Computed values

According to ωB97M-V/SMD//B3LYP-D4 with no outer waters, [Zn(NO₃)(OH)(H₂O)₃]⁰(aq) (distorted octahedral, singlet, ligand bound by 2 O; ligand, in any protonation state: nitrate) has a lowest Wiberg bond order from Zn to the ligand's O of 0.07, a highest Wiberg bond order from Zn to the ligand's O of 0.08, a Zn–OH Wiberg bond index of 0.24 and a Zn–O(water) Wiberg bond order of 0.10.